{"compound": "gaseous Rh(CO)4⁻", "system": "singlet, anion of: tetracarbonylrhodium", "method": "ωB97X-D3(BJ)", "center-to-ligand Rh-C separation [Å]": 1.917, "minimum bond angle θ(C–Rh–C) [deg]": 109, "largest ∠C–Rh–C [deg]": 110}
{"compound": "OH- and NH-terminated β-Si₃N₄(0001) (6.0 OH/nm², 6.0 NH/nm²)", "system": "bis(ethylcyclopentadienyl)ruthenium adsorbed on a full inhibitor layer of (dimethylamino)trimethylsilane (bound by SiMe3(NMe2) + H* → SiC3H9* + C2H7N; 2.0 per nm²), less one molecule per cell,, cell footprint 1.50 nm², gas pressure set to 10 Pa", "method": "transition-state theory on r²SCAN+rVV10", "remark": "not checked against measurements; the slab has a lower form; with estimated vibrations", "log10 of the equilibrium fractional coverage by the intact molecule at 250 °C, ignoring reactions": -4.5}
{"compound": "the aqueous oxidation of the Si-Si bond of SiH2(SiH3)-SiH3 (a cluster model of silicon) by HO2⁻", "system": "3 further explicit waters, etchant at 1 mol/L, multistep oxidation", "method": "ωB97M-V/SMD//B3LYP-D4", "remark": "this method missed its lab check; the change with temperature is unreliable", "ΔG‡(80 °C, largest rise from reactants or any earlier minimum) [kJ/mol]": 57.8, "log10 of the Eyring rate constant per bond (s⁻¹) at 80 °C and 1 M etchant": 4.3}
{"compound": "Ti5Si3", "space_group": "P63/mcm", "system": "randomly placed Si vacancies, 6.2 per 100 lattice sites, or 17% of the Si sites", "method": "GGA-PBEsol", "root-mean-square displacement of atoms from their ideal lattice positions [Å]": 0.12, "largest principal strain against the perfect crystal at equal volume (in any cell, uncertain by up to 2 points) [%]": 0.8}
{"compound": "CHCH2CCCHCHC adsorbed on Ir(211)", "method": "r²SCAN+rVV10//rev-vdW-DF2", "remark": "the same calculation in rev-vdW-DF2 missed its lab check", "formation energy with CH₄(g) and H₂(g) as reference states [eV]": 6.71}
{"compound": "bare AlN(0001̄)-2×2 surface with Al adatoms", "system": "reaction H2O(g) → OH* + H* (dissociative adsorption; OH goes to the Al adatom and H to the N rest atom) at an adatom and the nearest rest atom (bare Al and bare N), 1.00 nm² surface cell", "method": "HSE06-D3(BJ)//r²SCAN+rVV10", "remark": "r2SCAN+rVV10 missed its lab check on barriers", "activation barrier from the adsorbed state [eV]": 0.06, "transition-state energy relative to the separated reactants [eV]": -1.43, "Ea,rev [eV]": 2.37, "overall activation energy, largest rise from any state to a later one [eV]": 0.06}
{"compound": "ferroelectric orthorhombic ZrO₂", "system": "vanadium dopant on a Zr site", "method": "HSE", "nearest-neighbor V-O distance (charge state -2) [Å]": 2.10, "off-center displacement of V (charge state -2) [Å]": 0.27}
{"compound": "amorphous In-Ga-Zn oxide (In:Ga:Zn = 4:1:1)", "system": "Zn atom (bonded to 4 O; to 5 O without the defect; 2.38 Å from the defect) at interstitial H (charge -1; as a hydroxyl; nearest metals In at 2.3 Å, Zn at 2.4 Å, In at 2.6 Å, In at 2.7 Å and In at 3.4 Å)", "method": "r²SCAN", "remark": "not checked against measurements; a learned potential made the glass; it may ionize in a larger cell; metals trap two of the electrons, and in HSE06 such forms are almost never as stable as charge +1; includes a lasting rearrangement of the glass; without the cell's charged background, about 0.2 eV higher per unit of positive charge; with the core hole its sign may differ", "initial-state Zn 1s binding energy relative to the average for zinc in the defect-free film [eV]": 0.65, "initial-state ΔBE(Zn 1s) vs. the same atom without the defect [eV]": 0.13}
{"compound": "SiF₄ adsorbed on Mo(321) already carrying 16.2 Si adatoms per square nanometre", "system": "surface cell area 1.11 nm²", "method": "r²SCAN+rVV10//rev-vdW-DF2", "remark": "the same calculation in rev-vdW-DF2 missed its lab check on clean surfaces", "energy of adsorption (negative = exothermic) [eV]": -0.29, "adsorption energy penalty vs. the clean surface (positive = weaker binding) [eV]": 0.14}
{"compound": "SiH₄* dissociation to SiH₃* + H* over Br-precovered (8.8 nm⁻²), Si-terminated C54-TiSi₂(111)", "system": "surface cell area 1.36 nm²", "method": "harmonic transition-state theory on rev-vdW-DF2", "remark": "this method missed its lab check on clean surfaces' barriers; the surface itself rearranges; the layer rearranges into a lower form than its reference; the layer has a lower arrangement that the search missed; the barrier may be too high, as the path starts above the reactants' lowest state; counts from the reactant's rearranged layer; the top may be too high, as its layer is in a higher form than the reactant's; the search may have missed a lower arrangement of the layer; may include a further rebuilding of the surface; the layer is metastable", "log10 of the forward rate coefficient in s⁻¹ at 200 °C": -2.2, "log10 of the forward rate coefficient in s⁻¹ at 300 °C": 0.0, "log10 of the forward rate coefficient in s⁻¹ at 400 °C": 1.6}
{"compound": "gas-phase dissociative ionization e⁻ + PH2Et → PHEt⁺ (rearranged) + H + 2 e⁻", "method": "CCSD(T)//ωB97X-D3(BJ)", "remark": "not checked against measurements", "0 K thermochemical limit for the reaction [eV]": 11.42}
{"compound": "unimolecular gas-phase decomposition of Hf(SH)₂ to Hf(SH) + SH", "method": "CCSD(T)//ωB97X-D3(BJ)", "remark": "not checked against measurements", "bond dissociation energy at 0 K [eV]": 4.11}
{"compound": "amorphous In-Ga-Zn oxide (In:Ga:Zn = 4:2:3)", "system": "O atom (bonded to 2 In, 1 Ga and 1 Zn at 1.92 to 2.29 Å), defect-free, quenched sample 5", "method": "r²SCAN with semicore states", "remark": "such values missed their lab check; a learned potential made the glass", "¹⁷O NMR quadrupolar coupling parameter C_Q [MHz]": 3.69}
{"compound": "pristine InP(110)", "system": "surface In atom (bonded to 3 P, and to N of the adsorbate; 0.1 Å below the adsorbate-free surface's top heavy atom) beside the adsorbed product of the step SiMe3(NMe2) → SiMe3* + NMe2*, θ = 0.68 nm⁻²", "method": "PBEsol ΔSCF on r²SCAN+rVV10 geometries", "remark": "its lab check passed, but had no case like this; its calibration, in a metal, may not carry over; the product may have lower forms", "In 3d5/2 core-electron binding energy (CEBE) from the adsorbate-free substrate's vacuum level on a scale anchored to one measured line [eV]": 448.74}
{"compound": "two-atom system of uncharged Cl and Co in free space", "system": "most stable electronic state found, E = 0 for the dissociated atoms", "method": "scalar-relativistic Hartree-Fock", "remark": "not checked against measurements", "two-body interaction energy at 0.2 Å separation [eV]": 8750.3, "two-body interaction energy at 0.25 Å separation [eV]": 5474.2, "two-body interaction energy at 0.3 Å separation [eV]": 3577.4, "two-body interaction energy at 0.35 Å separation [eV]": 2407.4, "two-body interaction energy at 0.4 Å separation [eV]": 1666.9, "two-body interaction energy at 0.45 Å separation [eV]": 1195.1}
{"compound": "bare Cu(111) slab", "system": "reaction HfCpCl3 → HfCl3* + C5H5* (HfCpCl3 = trichloro(cyclopentadienyl)hafnium), 0.88 nm² supercell", "method": "rev-vdW-DF2//r²SCAN+rVV10", "remark": "not checked against measurements", "reaction energy with the products still adsorbed, referenced to the separated reactants [eV]": -0.55}
{"compound": "NH₂-terminated α-cristobalite SiO₂(101) (4.9 NH₂/nm²)", "system": "reaction aniline → NHPh* + H* (by N-H scission, opening one of the surface's Si-O bonds), cell footprint 1.63 nm², gas pressure set to 10 Pa", "method": "transition-state theory on rev-vdW-DF2//r²SCAN+rVV10", "remark": "this method missed its lab check on sticking probabilities; the slab has a lower form; the surface is metastable, as it has a lower form; with estimated vibrations", "log k (base 10, k in s⁻¹) for the surface reaction from the adsorbed state at 250 °C": -7.6}
{"compound": "InH₂I → InH₂ + I (gas phase)", "method": "r²SCAN-D4//ωB97X-D3(BJ)", "remark": "not checked against measurements", "bond dissociation energy at 0 K [eV]": 3.03}
{"compound": "H₂/Ru(0001)", "method": "r²SCAN+rVV10//rev-vdW-DF2", "remark": "the same calculation in rev-vdW-DF2 missed its lab check", "energy of adsorption (negative = exothermic) [eV]": -0.69}
{"compound": "N_O in a-InGaZnO₄ (cooling rate 3 K/ps)", "system": "O site with Zn–O = 1.97 Å and In–O = 2.10, 2.27, 2.45 Å before defect formation, EF = E_CBM, chemical potentials from ½N₂ and ½O₂", "method": "r²SCAN", "remark": "a learned potential made the glass; not checked against measurements, and a related check on crystals missed; one site in one model", "energy of formation for charge state +1 [eV]": 5.24, "energy of formation for charge state -1 [eV]": 4.16}
{"compound": "free-standing h-BN monolayer with one O₂ molecule on it and a four-atom pore (one N and its three neighbours removed) whose 6 edge atoms are replaced by O", "method": "transition-state theory on HSE06-D3(BJ) on r²SCAN+rVV10 geometries", "remark": "not checked against measurements; rough, by a factor of ten or more; no tunnelling", "decadic logarithm of the sheet penetration rate (s⁻¹ per opening, from free gas at 1 bar, 25 °C)": -5.8, "decadic logarithm of the sheet penetration rate (s⁻¹ per opening, from free gas at 1 bar, 400 °C)": 0.2}
{"compound": "the reaction Ir(CH2CHCH2)(CO)3* → Ir(CH2CHCH2)(CO)2* + CO* on Si-terminated IrSi(011) (axes b < a < c)", "method": "harmonic transition-state theory on rev-vdW-DF2", "remark": "this method missed its lab check on barriers", "log10 of the forward rate coefficient in s⁻¹ at 200 °C": 11.6, "log10 of the forward rate coefficient in s⁻¹ at 300 °C": 12.0, "log10 of the forward rate coefficient in s⁻¹ at 400 °C": 12.4, "log10 kb (s⁻¹ per site, unit coverages) at 300 °C": 5.2, "log10 of the reactive sticking probability at 300 °C": 0.0}
{"compound": "amorphous indium gallium oxide with an atomic In:Ga ratio of 1:1", "system": "In atom (with a share of the trapped electrons; neighbours O at 2.14, 2.17, 2.20 and 2.32 Å; nearest metal In at 3.04 Å; 5.16 Å from the defect) at interstitial H (charge -1; as a hydroxyl; nearest metals In at 2.4 Å, Ga at 2.5 Å, In at 2.5 Å, In at 2.7 Å and Ga at 3.0 Å)", "method": "LAK on r²SCAN geometries", "remark": "such values missed their lab check, which had only other elements; a learned potential made the glass; metals trap two of the electrons, and in HSE06 such forms are almost never as stable as charge +1; includes a lasting rearrangement of the glass", "C_Q(¹¹⁵In) [MHz]": 345, "electric-field-gradient (EFG) asymmetry η": 0.24}
{"compound": "non-crystalline In–Ga–Zn oxide with [In]:[Ga]:[Zn] = 1:1:4", "system": "O atom (bonded to 4 Zn; 3.17 Å from the defect) at an O vacancy holding two H (charge +2; as one H on metal and a hydroxyl; the missing O was bonded to 2 Ga and 1 Zn; nearest metals Ga at 1.8 Å, Zn at 1.9 Å, Ga at 2.0 Å, Ga at 3.2 Å and Ga at 3.4 Å)", "method": "HSE06 on r²SCAN geometries", "remark": "such values missed their lab check; a learned potential made the glass", "¹⁷O NMR quadrupolar coupling parameter C_Q [MHz]": -2.72}
{"compound": "amorphous TiO₂ with 4.1×10¹⁴ OH/cm²", "system": "reaction [C4H9O3P]H* + MoCl5 → [C4H9O3P]MoCl4* + HCl at a full inhibitor layer of butylphosphonic acid (bound by BuPO3H2 + OH* → PC4H10O3* + H2O; 3.4 per nm²), cell footprint 1.46 nm², gas pressure set to 10 Pa", "method": "transition-state theory on HSE06-D3(BJ)//r²SCAN+rVV10", "remark": "not checked against measurements; from a constrained structure, not a true saddle; one patch of a glass that a learned potential made; the products lie above the transition state; with estimated vibrations", "Arrhenius activation energy of the reaction from the adsorbed state at 400 °C [eV]": 0.55, "log k (base 10, k in s⁻¹) for the surface reaction from the adsorbed state at 400 °C": 7.1, "log10 of the reaction probability at 400 °C": -4.1}
{"compound": "the gas-phase reaction [B(iPr)3]2 → 2 B(iPr)3", "method": "ωB97M-V//PBE0-D3(BJ)", "remark": "not checked against measurements; the dimer is a loose pair", "dissociation enthalpy ΔH at 298 K [kJ/mol]": 15.1, "reaction Gibbs free energy at 298 K and 1 bar [kJ/mol]": -29, "reaction Gibbs free energy at 500 K and 1 bar [kJ/mol]": -64, "reaction Gibbs free energy at 700 K and 1 bar [kJ/mol]": -99}
{"compound": "fluorinated monoclinic HfO2(-111), with 18.3 F per nm²", "system": "reaction Hf* + CO(g) → Hf(CO)* at a top Hf atom (originally bonded to already come out onto the surface, 6.3 Å from its site, and has 6 F), in a rebuilt form of the surface, 1.31 nm² cell", "method": "RPBE//r²SCAN+rVV10", "remark": "not checked against measurements; a state may be metastable; the surface has many rebuilt forms, and lower ones may exist; the surface is metastable, as it has a lower form", "energy of reaction for ligand uptake [eV]": 1.05}
{"compound": "am-In₂O₃", "system": "In atom (with a share of the trapped electrons; neighbours O at 2.18, 2.19, 2.20 and 2.25 Å; nearest metal In at 3.04 Å; 2.29 Å from the defect) at interstitial H (charge -1; as a hydroxyl; nearest metals In at 2.3 Å, In at 2.6 Å, In at 2.7 Å, In at 2.8 Å and In at 3.0 Å)", "method": "HSE06 on r²SCAN geometries", "remark": "such values missed their lab check, which had only other elements; a learned potential made the glass; it may ionize in a larger cell; metals trap two of the electrons, and in HSE06 such forms are almost never as stable as charge +1; includes a lasting rearrangement of the glass", "C_Q(¹¹⁵In) [MHz]": -119, "electric-field-gradient (EFG) asymmetry η": 0.57}
{"compound": "substitutional F on the O site in the Ti₃AlC(001)/m-HfO₂(001)/Ti₃AlC(001) metal–insulator–metal stack", "system": "within the monoclinic HfO₂ layer, d = 8.6 Å from the electrode's outermost plane, interface 1, 3 Hf neighbours, 7.5×10¹³ cm^-2", "method": "LAK", "remark": "one site in one model; far spins add noise; not checked against measurements", "defect formation energy for electrons exchanged with the electrode Fermi level, with respect to F₂ and O₂ molecules [eV]": 0.89}
{"compound": "amorphous Ta₂O₅ with 4.7×10¹⁴ OH/cm²", "system": "reaction Ru(tmm)(CO)3 → Ru(tmm)(CO)2* + CO (Ru(tmm)(CO)3 = tricarbonyl(trimethylenemethane)ruthenium) at a full inhibitor layer of (dimethylamino)trimethylsilane (bound by SiMe3(NMe2) + H* → SiC3H9* + C2H7N; 3.9 per nm²), cell footprint 1.27 nm², gas pressure set to 10 Pa", "method": "transition-state theory on HSE06-D3(BJ)//r²SCAN+rVV10", "remark": "not checked against measurements; from a constrained structure, not a true saddle; one patch of a glass that a learned potential made; the final products' energy is unknown; the slab has a lower form; with estimated vibrations", "base-10 logarithm of the per-site net rate in s⁻¹ at 150 °C, assuming no competing reactions": -68.3, "base-10 logarithm of the per-site net rate in s⁻¹ at 250 °C, assuming no competing reactions": -55.4, "base-10 logarithm of the per-site net rate in s⁻¹ at 350 °C, assuming no competing reactions": -46.7}
{"compound": "the aqueous equilibrium [Cu(H2O)4]⁺ + CHN4⁻ ⇌ [Cu(CHN4)(H2O)2] + 2 H2O", "system": "ligand, in any protonation state: tetrazolate", "method": "PBE0-D3(BJ)/SMD//B3LYP-D4 with 12 explicit outer waters", "remark": "the same calculation in ωB97M-V/SMD missed its lab check; the method's mean absolute error on like measurements is 2.2 log units", "log10 K_assoc at T = 25 °C": 5.5}
{"compound": "antipolar orthorhombic (Pbca) ZrO2 with Y on 6.25% of the cation sites and compensating vacancies on 1.56% of the O sites, with the dopants filling adjacent cation planes in turn, normal to the polar phase's b axis", "system": "Zr₃₀Y₂O₆₃ periodic cell, no epitaxial constraint, relaxed lattice", "method": "HSE06 on r²SCAN+rVV10 geometries", "remark": "not checked against measurements", "energy of the highest filled state with respect to the polar Pca2_1 phase's, with the anions as the alignment reference [eV]": -0.13, "ΔEC relative to the polar Pca21 phase (aligned at the anions) [eV]": 0.03}